Simulation summary

- ZrO₂ (polar orthorhombic Pca2₁) doped with Sm on 6.25% of the cation sublattice and charge-balanced by vacancies on 1.56% of O sites, fully relaxed, one Zr₃₀Sm₂O₆₃ special quasirandom structure (SQS), single-domain, x_1 along the long axis and x_3 along P, with P referenced to fluorite: r2SCAN+rVV10 (remark: not checked against measurements) piezoelectric coefficient d33 -3.1 pm/V, piezoelectric coefficient d31 -1.7 pm/V, piezoelectric coefficient d32 -3.5 pm/V, piezoelectric coefficient d15 -2.8 pm/V, piezoelectric coefficient d24 8.6 pm/V, film piezoelectric modulus d33,f under substrate clamping, along c -4.79 pm/V
- gas-phase oxidative addition Ru(tmm)(CO)2 + CH3CH2I → Ru(C2H5)(tmm)I(CO)2, tmm: trimethylenemethane: transition-state theory with Eckart tunneling on ωB97M-V//ωB97X-D3(BJ) (remark: this method missed its lab check on rates; may be far slower at low pressure; backside and radical paths weren't searched) log10 k_HPL at 100 °C (k in cm³/molecule/s) -24.4, log10 k_HPL at 200 °C (k in cm³/molecule/s) -22.5, log10 k_HPL at 300 °C (k in cm³/molecule/s) -21.2, log10 k_HPL at 400 °C (k in cm³/molecule/s) -20.3
- α-cristobalite SiO2(101) with 4.9 single silanols per nm², reaction O-Zr(C5H5)(NMe2)2* → O-Zr(C5H5)(NMeCH2)* + HNMe2 (hydrogen transfer between ligands; following O-H* + ZrCp(NMe2)3 → O-Zr(C5H5)(NMe2)2* + HNMe2; the grafted Zr is bonded to one O of the surface), 1.63 nm² cell: transition-state theory on HSE06-D3(BJ)//r2SCAN+rVV10 (remark: not checked against measurements) lg(k/s⁻¹) at 100 °C -5.3, lg(k/s⁻¹) at 200 °C -1.4, lg(k/s⁻¹) at 300 °C 1.2, lg(k/s⁻¹) at 400 °C 2.9
- Hf vacancy on Al-terminated D022 Al3Hf(112), topmost atoms moved to the most favorable positions found, as-cut periodicity retained: DFT (r2SCAN) (remark: not checked against measurements; may not be converged with the cell's size; an unusually large prefactor, for which the harmonic approximation is untested) Vineyard pre-exponential factor of the jump rate along [111̄] 3600 THz
- freestanding (001)-oriented monoclinic ZrO₂ (P21/c) thin film with a thickness of 6 cation layers, 1 × (O → NH) per face per cell, cell area 27 Å²: r2SCAN+rVV10 (remark: not checked against measurements; sensitive to the arrangement of H; the k-mesh can miss a band edge) two-surface average ionization energy (IE) 5.54 eV, χ (mean of both faces) 2.46 eV, computed Eg (counting any surface states) 3.09 eV
- elementary step CH₃CCH* + * → CH₂CCH* + H* on Mo(111): RPBE//rev-vdW-DF2 forward activation barrier from the adsorbed reactant 0.52 eV, transition-state energy relative to the gas-phase reactant -1.51 eV
- oxygen vacancy in low-density amorphous InGaZnO₄ (4.75 g/cm³), structure 7, 168 atoms per cell: HSE06 (relaxed in HSE06) + transition-state theory with r2SCAN prefactors (remark: a learned potential made the glass; not checked against measurements) diffusion activation energy of the defect (charge state +2, 100–400 °C) 1.63 eV, log10 of the diffusion pre-exponential factor D0 in cm²/s, charge state +2, 100 to 400 °C -3.1
- trigonal Te (P3121), interstitial As: r2SCAN+rVV10 with HSE06 band edges (remark: an unsure finite-size correction; a lower state may be missing; such peaks were too low in GaN; this method missed its lab check on levels) vertical emission energy for radiative electron capture by the +3 state 0.23 eV